Calculated properties

gaseous HfEt, name: ethylhafnium; ωB97M-V//ωB97X-D3(BJ) (remark: not checked against measurements; more diffuse functions might bind the anion more; the ion is at best metastable); adiabatic electron affinity: -0.04 eV; anion vertical detachment energy: -0.01 eV
c-boron nitride, C(N) defect, in its lowest form at each charge; HSE06 (remark: not checked against measurements); lowest principal value of the elastic dipole (positive if it expands the crystal) (charge 0): 3.1 eV; middle principal value of the elastic dipole (positive if it expands the crystal) (charge 0): 6.7 eV; highest principal value of the elastic dipole (positive if it expands the crystal) (charge 0): 6.7 eV
model SiOCH: methylated a-SiO2, 2.8 Si-CH3 nm⁻², 1.4 OH nm⁻², reaction O-H* + Ru(EtCp)2 → O-Ru(EtCp)* + EtCpH (Ru(EtCp)2 = bis(ethylcyclopentadienyl)ruthenium) at a full inhibitor layer of 1,3-diisopropylimidazol-2-ylidene (bound by IiPr + H* → C9H17N2*; 0.7 per nm²), 1.45 nm² cell; r2SCAN+rVV10 (remark: one patch of a glass that a learned potential made; the slab may have a lower form); Bader charge of the reacting O atom at the transition state: -1.44 e; Bader charge of the reacting H atom at the transition state: 0.39 e; Bader charge of the reacting Ru atom at the transition state: 0.82 e; Bader charge of the reacting C atom at the transition state: -0.18 e
amorphous WO3 with 4.1 OH per nm² (a model of tungsten's native oxide), reaction O-H* + MoO2Cl2 → O-MoO2Cl* + HCl at a full inhibitor layer of ethanol (bound by EtOH + OH* → C2H5O* + H2O; 3.4 per nm²), 1.46 nm² cell; HSE06-D3(BJ)//r2SCAN+rVV10 (remark: not checked against measurements; one patch of a glass that a learned potential made); transition-state energy (relative to the separated reactants): 0.46 eV; activation barrier (from the adsorbed state): 1.34 eV; shift of the transition-state energy by the inhibitor (inhibited less uninhibited surface, each at its best site): 0.78 eV; reaction energy (from the separated reactants to the adsorbed products): 0.08 eV; reaction energy (from the separated reactants to the separated products): 0.34 eV